{"compound": "Hg3ZnSTe3", "space_group": "R3m, #160", "method": "PBEsol", "V/N [Å3/atom]": 30.3}